Simulation summary

The band of the bend of OH bonded to Si (mixed with the Si-O stretch of OH bonded to Si; one mode per cell) at the reacting site before the step La-O-H* + Hf(NMe2)4 → La-O-Hf(NMe2)3* + HNMe2 (earlier: LaCp3 binds at O-H and loses Cp as CpH, then H2O replaces the grafted group's Cp with OH, releasing CpH (twice)) on α-cristobalite SiO2(101) with 4.9 single silanols per nm² (1.6 nm² cell) was studied in r2SCAN+rVV10 (remark: not checked against measurements; other bonds also changed, which the equation doesn't show), where its IR band intensity per simulation cell (electric field along the surface normal) equals 69 km/mol.

The band of the twist of GeH2 bonded to Ge and Si (mixed with the wag of GeH2 bonded to Ge and Si; one mode per cell) at the reacting site after the step Ge2H6(g) → Ge2H5* + H* (at the two atoms of one dimer (bare Si and bare Si)) on otherwise H-terminated Si(001)-2×1 (slab model with a cell area of 2.4 nm²) was studied in GGA-PBEsol (remark: not checked against measurements; the product may have lower forms), where its IR band intensity per simulation cell (electric field along the surface normal) equals 14 km/mol.

The band of the Si-N stretch of NH2 bonded to Si (mixed with the motion of the slab's own bonds; one mode per cell) at the reacting site before the step N-H* + B2H6 → N-B2H5* + H2 on NH2/NH-terminated β-Si3N4(0001) (6.0 NH2 nm⁻², 6.0 NH nm⁻²) (slab model with a cell area of 1.5 nm²) was studied in rev-vdW-DF2 (remark: not checked against measurements), where its IR band intensity per simulation cell (electric field along the surface normal) equals 17 km/mol.

The band of the bend of OH bonded to Ga (one mode per cell) at the reacting site before the step O-H* + O-Si(SiCl3)Cl2* → (O)2Si(SiCl3)Cl* + HCl (earlier: Si2Cl6 binds at O-H and loses Cl as HCl; SiCl3 = trichlorosilyl) on amorphous InGaZnO4 with 6.9 OH/nm² (slab model with a cell area of 1.2 nm²) was studied in r2SCAN+rVV10 (remark: not checked against measurements; one small patch, and a learned potential made the glass), where its IR band intensity per simulation cell (electric field along the surface normal) equals 15 km/mol.